First-principles data

DFT (LDA) run on Mg-In-Ga compound Mg6In2Ga (Immm) finished: D(E) averaged from about 0.4 eV below to about 0.4 eV above EF = 0.355 states/eV per atom
DFT-HSE06 run on PtPdNi2Ge4 (platinum palladium nickel germanide) (Pm), Ga at the Pt position (GaPt), 1 in 4 finished: D(E) averaged from about 0.4 eV below to about 0.4 eV above EF = 0.260 states/eV per atom
r2SCAN+rVV10 run on Sn7Ge2Si7 (P2), neutral Sn vacancy (site 1 of 5), 32-atom cell (remark: doubtful: a label or description may not fit the structure that was computed) finished: D(E) averaged from about 0.4 eV below to about 0.4 eV above EF = 0.167 states/eV per atom
DFT-PBEsol run on Sc6PdSi2 (scandium palladium silicide) (P31m), neutral Sc vacancy defect (VSc) (11-fold site), 27-atom cell finished: D(E) averaged from about 0.4 eV below to about 0.4 eV above EF = 1.140 states/eV per atom
DFT-PBEsol run on Ti-Mn-Pt compound Ti3MnPt12 (P4/mmm) finished: D(E) averaged from about 0.4 eV below to about 0.4 eV above EF = 0.504 states/eV per atom, spin polarization ratio near the Fermi energy = 14.73 %, largest local spin magnetic moment μ_spin = 3.980 Bohr magnetons
DFT-HSE06 run on MAX-phase Nb2GaC finished: D(E) averaged from about 0.4 eV below to about 0.4 eV above EF = 0.322 states/eV per atom
DFT (LDA) run on Zr2VTe6 (zirconium vanadium telluride), neutral Te vacancy defect (Va_Te) (next to 3 Zr) in a sheet, 27-atom cell finished: D(E) averaged from about 0.4 eV below to about 0.4 eV above EF = 0.610 states/eV per atom, spin polarization ratio near the Fermi energy = 18.01 %, largest local spin magnetic moment μ_spin = 1.328 Bohr magnetons
r2SCAN+SOC run on PtSeTe (P-3m1) finished: D(E) averaged from about 0.4 eV below to about 0.4 eV above EF = 0.336 states/eV per atom
mBEEF run on Ti3Ta2Nb2N7 (titanium tantalum niobium nitride) (Cm), neutral Ta vacancy defect (VTa) (site 1 of 2), 42-atom cell finished: D(E) averaged from about 0.4 eV below to about 0.4 eV above EF = 0.418 states/eV per atom
DFT-r2SCAN run on In7AsSb6 (R3m), neutral In vacancy defect (VIn) (site 7 of 7), 42-atom cell finished: D(E) averaged from about 0.4 eV below to about 0.4 eV above EF = 0.229 states/eV per atom
r2SCAN+rVV10 run on Ti-Nb-Rh-In compound TiNbRh6In4 (I4/mmm) finished: D(E) averaged from about 0.4 eV below to about 0.4 eV above EF = 0.671 states/eV per atom
DFT-HSE06 run on Hf-Fe-Ni compound Hf6FeNi (C2/m), neutral interstitial H (H_i), 32-atom cell finished: D(E) averaged from about 0.4 eV below to about 0.4 eV above EF = 0.715 states/eV per atom
DFT-HSE06 run on Ti-Ru-Rh compound Ti2RuRh (Fm-3m), neutral Ti vacancy defect (VTi), 32-atom cell (remark: doubtful) finished: D(E) averaged from about 0.4 eV below to about 0.4 eV above EF = 0.583 states/eV per atom
DFT-r2SCAN run on Mg-Pd-Zn compound Mg5PdZn2 (Fmmm) finished: D(E) averaged from about 0.4 eV below to about 0.4 eV above EF = 0.292 states/eV per atom
DFT-PBEsol run on Ti3AuC (Cmcm), neutral Au vacancy, 30-atom cell finished: D(E) averaged from about 0.4 eV below to about 0.4 eV above EF = 0.803 states/eV per atom
DFT-PBEsol run on BaCrS3 (P63/mmc), V substituting for Cr, 1 in 6 finished: D(E) averaged from about 0.4 eV below to about 0.4 eV above EF = 0.538 states/eV per atom, spin polarization ratio near the Fermi energy = 50.61 %, net μ_spin per cell = 9.382 Bohr magnetons, largest local spin magnetic moment μ_spin = 1.831 Bohr magnetons
DFT-PBEsol run on RuNi6Cu (P4/mmm), neutral Ni-on-Ru antisite, 32-atom cell finished: D(E) averaged from about 0.4 eV below to about 0.4 eV above EF = 1.518 states/eV per atom, spin polarization ratio near the Fermi energy = -21.05 %, net μ_spin per cell = 9.376 Bohr magnetons, largest local spin magnetic moment μ_spin = 0.661 Bohr magnetons
DFT-r2SCAN run on Au-Cu compound Au3Cu (C2/m), Pt at the Au position (PtAu) (site 2 of 3), 1 in 24 finished: D(E) averaged from about 0.4 eV below to about 0.4 eV above EF = 0.281 states/eV per atom
DFT-r2SCAN run on cubic double perovskite Ba2YMoO6, Sc at the Y position (ScY), 1 in 4 finished: D(E) averaged from about 0.4 eV below to about 0.4 eV above EF = 0.383 states/eV per atom
DFT-r2SCAN run on Cr-Ni compound CrNi5 (Amm2) finished: D(E) averaged from about 0.4 eV below to about 0.4 eV above EF = 1.264 states/eV per atom, spin polarization ratio near the Fermi energy = -21.46 %, largest local spin magnetic moment μ_spin = 1.627 Bohr magnetons
DFT-r2SCAN run on Sc2FeSi2 (scandium iron silicide) (C2/m) finished: D(E) averaged from about 0.4 eV below to about 0.4 eV above EF = 0.599 states/eV per atom
DFT-HSE06 run on Hf4AuC2S (P-6m2), B at the C position (BC), 1 in 8 finished: D(E) averaged from about 0.4 eV below to about 0.4 eV above EF = 0.375 states/eV per atom
DFT-PBEsol run on Ti-Al compound TiAl7 (Fm-3m), neutral Ti antisite on the Al site (TiAl) (next to 10 Al and 2 Ti), 32-atom cell finished: D(E) averaged from about 0.4 eV below to about 0.4 eV above EF = 0.589 states/eV per atom
DFT-HSE06 run on Mg-Y-Al compound Mg2Y3Al (P-3m1), Au at the Mg position (AuMg), 1 in 12 finished: D(E) averaged from about 0.4 eV below to about 0.4 eV above EF = 0.635 states/eV per atom
AM05 run on Hf4CuS8 (hafnium copper sulfide) (I-4m2) finished: D(E) averaged from about 0.4 eV below to about 0.4 eV above EF = 0.290 states/eV per atom
DFT-r2SCAN run on SrPdP (P63/mmc), S substituting for P, 1 in 8 (remark: doubtful) finished: D(E) averaged from about 0.4 eV below to about 0.4 eV above EF = 0.439 states/eV per atom
DFT (LDA) run on Ag-Al compound Ag3Al5 (P2/m), neutral Ag vacancy defect (VAg) (next to 6 Ag and 6 Al), 32-atom cell finished: D(E) averaged from about 0.4 eV below to about 0.4 eV above EF = 0.312 states/eV per atom
HSE12 run on YRhPtSi2 (yttrium rhodium platinum silicide) (I-4m2), neutral Rh vacancy defect (VRh), 25-atom cell finished: D(E) averaged from about 0.4 eV below to about 0.4 eV above EF = 0.317 states/eV per atom
DFT-PBEsol run on Pt-Ga-Pb-Al compound Pt12GaPbAl2 (I4/mmm) finished: D(E) averaged from about 0.4 eV below to about 0.4 eV above EF = 0.531 states/eV per atom, G_VRH = 83.11 GPa, isotropic Young's modulus in the Voigt–Reuss–Hill (VRH) scheme = 223.3 GPa, maximum phonon frequency at Γ (simulation cell) = 259.4 cm^-1, enthalpy of mixing ΔH_mix from the P4/mmm end members Pt6PbAl and Pt6GaAl = 11.98 meV per atom, νH = 0.344
MS-PBEl run on Pt-Au compound PtAu (P4/nmm), neutral Au vacancy defect (VAu), 36-atom cell finished: D(E) averaged from about 0.4 eV below to about 0.4 eV above EF = 0.917 states/eV per atom
rVV10 run on TaMo3Se6Te2 (P-6m2), In at the Mo position (InMo) (site 1 of 2), 1 in 12 (remark: doubtful: the cells may differ in a second way, such as a distortion that only some of them made, so their differences needn't come from the stated change) finished: D(E) averaged from about 0.4 eV below to about 0.4 eV above EF = 0.443 states/eV per atom
DFT-r2SCAN run on TaMoRuCo2Rh3 (Pm) finished: D(E) averaged from about 0.4 eV below to about 0.4 eV above EF = 0.738 states/eV per atom, enthalpy of mixing ΔH_mix from the Amm2 end members TaMoRuCo5 and TaMoRuRh5 = 32.82 meV per atom